According to r²SCAN, Ca in solid solution in dinickel silicide (space group Pnma, #62) (Δμi ≤ 0 and vacancy E_f ≥ 0 as the only bounds on the rich limits, no limits from other compounds) (remark: this method missed its lab check; this route is in doubt) has an equilibrium activation energy Q for diffusion via Ni vacancies in the Ni-rich limit, measured from its lowest-energy site of 3.88 eV and an equilibrium activation energy for diffusion by the Ni vacancy mechanism, relative to its most stable site (Si-rich limit) of 1.58 eV.